Calculated properties

Task: estimate the LAK on r2SCAN geometries result for an In atom (bonded to 5 O at 2.08 to 2.38 Å) in melt-quenched amorphous InGaZnO₄ (quench rate 270 K/ps) (quenched structure 7, no defects) (remark: such values missed their lab check, which had only other elements; a learned potential made the glass).
Answer: ¹¹⁵In nuclear quadrupole coupling constant (C_Q) 220 MHz

Task: estimate the rev-vdW-DF2 result for the CH₃C(N)NC adsorbate on the Al/Co-terminated CoAl(110) facet (remark: the program warned about an electronic state).
Answer: d_min(C–Co), adsorbate C to surface Co 1.83 Å, d_min(C–Al), adsorbate C to surface Al 2.31 Å, d_min(N–Co), adsorbate N to surface Co 1.92 Å, d_min(N–Al), adsorbate N to surface Al 2.01 Å, maximum C-N bond length within the adsorbate 1.36 Å and length of the C–C bond in the adsorbed state 1.49 Å

Q: What does r2SCAN give for an O atom (bonded to 1 In, 1 Ga and 1 Zn; 3.52 Å from the defect) at an O vacancy (charge +2; the missing O was bonded to 3 In; nearest metals In at 2.2 Å, In at 2.9 Å, In at 3.0 Å, Zn at 3.1 Å and Ga at 3.6 Å) in amorphous In-Ga-Zn oxide (In:Ga:Zn = 2:1:2) (remark: not checked against measurements; a learned potential made the glass; without the cell's charged background, about 0.2 eV higher per unit of positive charge; with the core hole its sign may differ)?
A: The initial-state O 1s core-level shift (CLS) from the mean O binding energy in the defect-free film is 0.04 eV and the initial-state O 1s core-level binding energy shift relative to the same atom in the defect-free structure is 0.07 eV.

Task: estimate the transition-state theory on r2SCAN+rVV10 result for (cyclopentadienyl)tris(dimethylamido)hafnium adsorbed on a full inhibitor layer of thiophene (bound by thiophene → C4H4S*; 2.7 per nm²), less one molecule per cell, on bare tungsten(110) (1.48 nm² supercell, gas pressure 10 Pa) (remark: not checked against measurements; with estimated vibrations).
Answer: base-10 logarithm of the equilibrium fractional coverage of the intact adsorbate at 250 °C, without reactions -5.6

Q: What does r2SCAN-D4//ωB97X-D3(BJ) give for the gas-phase dissociation GaMe2(OH) → GaMe2 + OH (remark: not checked against measurements)?
A: The ΔE_diss(0 K) is 4.53 eV.

Q: What does ωB97X-D3(BJ) give for the gas-phase reaction CoCp2 + SiH(NH2)3 → CoHCp + Si(NH2)3(cyclo[CHCHCHCHCH]) (second reactant: a molecular model of a hydride on nitride; surface modeled: silicon nitride)?
A: The Co-H distance (new bond, first product) is 1.57 Å, the Mayer bond order (MBO) of the newly formed Co–H bond in the first product is 0.98, the net atomic charge of Co in the first product by Hirshfeld partitioning is 0.26 e, the length of the newly formed Si–C bond in the second product is 1.91 Å, the Mayer's bond order for the new silicon-carbon bond in the second-listed product is 0.92 and the q_Hirshfeld(Si) in product 2 is 0.45 e.

Task: estimate the optB88-vdW//r2SCAN+rVV10 result for the reaction Ru(tmm)(CO)3 → Ru(tmm)(CO)2* + CO* (Ru(tmm)(CO)3 = tricarbonyl(trimethylenemethane)ruthenium) at a full inhibitor layer of 3-hexyne (bound by hexyne → C6H9* + H*; 2.6 per nm²), less one molecule per cell, on bare C54-TiSi₂(001) slab (1.57 nm² periodic slab model) (remark: not checked against measurements; other bonds change too; the slab has a lower form).
Answer: adsorbed-product state energy with respect to the isolated reactants -1.57 eV

Q: What does DD-PBE0 on HSE06 geometries give for Cu_Si in sinoite (N₂OSi₂) (q = -2, S = 1/2, approximately C1 symmetry)?
A: The summed spin population Σρ(Cu) is 0.80 electrons, the summed spin population Σρ(N) is 0.14 electrons, the summed spin population Σρ(O) is 0.05 electrons and the summed spin population Σρ(Si) is 0.02 electrons.

Task: estimate the rev-vdW-DF2 result for atomic O adsorbed on bare cubic TaN(100), distorted (0.65 adsorbates per nm²) (remark: the same calculation in r2SCAN+rVV10 missed its lab check; distant slab atoms move, so it may depend on the cell's size; the thin slab distorts; the surface is metastable, as it has a lower form; a bond of the surface opens).
Answer: adsorption energy (negative if bound) -6.86 eV and adsorption energy relative to ½ O₂ -3.78 eV

Task: estimate the ωB97X-D3(BJ) result for gaseous AsH(NMe2)⁻ (singlet, anion of: (dimethylamido)hydridoarsenic).
Answer: ZPVE 2.400 eV

Q: What does RPBE//rev-vdW-DF2 give for the reaction BHOCH(CH2N(CH3)2)(CH3)* → BOCH(CH2N(CH3)2)(CH3)* + H* on Ni(111) (remark: not checked against measurements)?
A: The energy of reaction with all species adsorbed separately is -0.45 eV.

Task: estimate the DD-r2SCAN result for C_O–Si_Hf in HfO₂ (Pca2₁, no. 29) (minimum-energy configuration at every charge state) (remark: not checked against measurements).
Answer: P_min (q = +2, EF at VBM), lowest principal value of the elastic dipole tensor Pij (P > 0 for expansion) -15.6 eV, second-largest principal value of the elastic dipole tensor Pij at q = +2 with the Fermi level at the valence band edge (positive sign for expansion) -5.6 eV and elastic dipole tensor, max. principal value (q = +2, EF at VBM, > 0 for expansion) 17.4 eV

Task: estimate the r2SCAN result for an O atom (bonded to 1 In, 1 Ga and 1 Zn; 4.00 Å from the defect) at interstitial H (charge -1; as a hydroxyl; nearest metals Ga at 2.4 Å, In at 2.5 Å, In at 2.6 Å, Zn at 2.7 Å and In at 3.0 Å) in amorphous indium gallium zinc oxide with an atomic ratio of In:Ga:Zn = 2:1:1 (remark: not checked against measurements; a learned potential made the glass; it may ionize in a larger cell; metals trap two of the electrons, and in HSE06 such forms are almost never as stable as charge +1; without the cell's charged background, about 0.2 eV higher per unit of positive charge; with the core hole its sign may differ).
Answer: initial-state O 1s core-level shift (CLS) from the mean O binding energy in the defect-free film -0.18 eV and initial-state O 1s core-level binding energy shift relative to the same atom in the defect-free structure -0.04 eV

Q: What does DD-PBE0 on HSE06 geometries give for As_Al in wurtzite AlN (charge -3, spin 1/2, about C1 symmetry, nucleus: As with 1 N at 2.01 Å and 2 Al at 2.52 to 2.58 Å, part of the defect and with the most spin) (remark: this charge is never the stable one)?
A: The ⁷⁵As nuclear quadrupole coupling constant is -330 MHz and the N↑ − N↓ in the atom's Voronoi cell is 0.457 electrons.

Task: estimate the DD-PBE0 result for the O-site N dopant in amorphous InGaZnO (In/Ga/Zn = 2/2/1) (at an O site with original bond lengths of 1.83 and 1.87 Å (Ga–O) and 2.19 Å (In–O)) (remark: a learned potential made the glass; not checked against measurements, and a related check on crystals missed; a single hole may be bound too weakly; one site in one model).
Answer: effective correlation energy U_eff 0.22 eV

Task: estimate the HSE06 result for F on O's site in amorphous In-Ga-Zn oxide (In:Ga:Zn = 3:2:1) (mean over sites) (remark: a learned potential made the glass; not checked against measurements; some of its traps are shallow in r2SCAN, and may ionise in a larger cell).
Answer: charge-state transition level (-1/+1) under the CBM -0.86 eV